NaCoNbSe<sub>3</sub> (space group P2<sub>1</sub>/m) was studied in r2SCAN, where its electron density-of-states effective mass equals 2.1 mₑ, its effective density of states at the conduction band edge at 300 K equals 7.4e+19 per cm³, its energy offset of the next same-spin conduction band equals 0.07 eV, its effective mass of a hole (m*<sub>h</sub>) equals 2.4 mₑ, its m<sub>dh</sub>* equals 4.8 mₑ and its effective density of states for holes at T = 300 K equals 2.6e+20 per cm³.
Within r2SCAN, zirconium(IV) oxide (space group P4/nbm) is found to have an electron density-of-states effective mass of 2.1 mₑ, an effective density of states at the conduction band edge at 300 K of 7.7e+19 per cm³, a CB1–CB2 separation of 0.00 eV, an effective mass of a hole (m*<sub>h</sub>) of 2.6 mₑ, a m<sub>dh</sub>* of 11 mₑ and an effective density of states for holes at T = 300 K of 8.7e+20 per cm³.